Computed values

Within r2SCAN, C_O–Ta_Hf in HfZrO4 [Pc] (polar orthorhombic phase, alternating Hf/Zr (001) layers, charge state -1, O site coordinated by 2 Hf (2.12–2.24 Å) and 2 Zr (2.15–2.26 Å)) (remark: such values missed their lab check) is found to have an initial-state O 1s binding-energy shift from the perfect crystal (one atom 2.2 Å from the defect's centre) of -0.10 eV, an initial-state O 1s binding-energy shift from the perfect crystal (mean over 2 atoms 2.3 Å from the defect's centre) of -0.02 eV, an initial-state O 1s binding-energy shift from the perfect crystal (one atom 2.5 Å from the defect's centre) of 0.11 eV, an initial-state O 1s binding-energy shift from the perfect crystal (one atom 2.7 Å from the defect's centre) of 0.02 eV, an initial-state O 1s binding-energy shift from the perfect crystal (one atom 3.0 Å from the defect's centre) of -0.26 eV and an initial-state O 1s binding-energy shift from the perfect crystal (one atom 3.2 Å from the defect's centre) of -0.27 eV. Within r2SCAN, Hf on Al's site next to interstitial H in rhombohedral LaAlO3 [R-3c] (charge 0) (remark: such values missed their lab check) is found to have an initial-state O 1s binding-energy shift from the perfect crystal (mean over 2 atoms 1.8 Å from the defect's centre) of -0.11 eV, an initial-state O 1s binding-energy shift from the perfect crystal (one atom 2.2 Å from the defect's centre) of 0.40 eV, an initial-state O 1s binding-energy shift from the perfect crystal (one atom 2.3 Å from the defect's centre) of 0.39 eV, an initial-state O 1s binding-energy shift from the perfect crystal (mean over 2 atoms 2.9 Å from the defect's centre) of 0.01 eV, an initial-state O 1s binding-energy shift from the perfect crystal (mean over 2 atoms 3.2 Å from the defect's centre) of -0.01 eV and an initial-state O 1s binding-energy shift from the perfect crystal (mean over 2 atoms 3.5 Å from the defect's centre) of -0.01 eV. Within r2SCAN, Ca_Hf–Sn_Hf in m-HfO2 (charge state -2) (remark: such values missed their lab check) is found to have an initial-state O 1s binding-energy shift from the perfect crystal (one atom 3.1 Å from the defect's centre, the highest in value of 3 sorts there) of -0.66 eV, an initial-state O 1s binding-energy shift from the perfect crystal (one atom 3.2 Å from the defect's centre, the lower in value of 2 sorts there) of -0.99 eV, an initial-state O 1s binding-energy shift from the perfect crystal (one atom 3.2 Å from the defect's centre, the higher in value of 2 sorts there) of -0.24 eV, an initial-state O 1s binding-energy shift from the perfect crystal (one atom 3.6 Å from the defect's centre) of -0.06 eV, an initial-state O 1s binding-energy shift from the perfect crystal (one atom 3.9 Å from the defect's centre) of -0.78 eV and an initial-state O 1s binding-energy shift from the perfect crystal (one atom 4.0 Å from the defect's centre) of -0.05 eV. Within r2SCAN, Bi on Y's site in cubic Y2O3 [Ia-3] (charge -2, on the Y site with 6 O at 2.25 to 2.33 Å) (remark: such values missed their lab check) is found to have an initial-state O 1s binding-energy shift from the perfect crystal (one atom 2.2 Å from the defect's centre) of -0.37 eV, an initial-state O 1s binding-energy shift from the perfect crystal (one atom 2.3 Å from the defect's centre) of -0.30 eV, an initial-state O 1s binding-energy shift from the perfect crystal (one atom 2.5 Å from the defect's centre) of -0.79 eV, an initial-state O 1s binding-energy shift from the perfect crystal (one atom 2.7 Å from the defect's centre) of -0.66 eV, an initial-state O 1s binding-energy shift from the perfect crystal (one atom 3.1 Å from the defect's centre) of -0.94 eV and an initial-state O 1s binding-energy shift from the perfect crystal (one atom 3.4 Å from the defect's centre) of -1.23 eV.